With RPBE, we obtain for Sr3CaZn2W2O12 (P1) (remark: doubtful: it includes the strain energy of another functional's geometry) a mixing energy relative to Sr2ZnWO6 and Ca2ZnWO6 in the P21/c structure of 6.520 meV/atom.